Simulation summary

According to PBEsol on r2SCAN+rVV10 geometries, a shorted capacitor of wurtzite AlN (0001) between VN(110) electrodes (8 cation planes thick, rock-salt VN strained to fit the film, abrupt single-domain model) (remark: not checked against measurements; the electrode is strained by up to 7.3%; an electrode reconstructed) has an out-of-plane electric field in the film (negative if it opposes the polarization) of -2.5 MV/cm.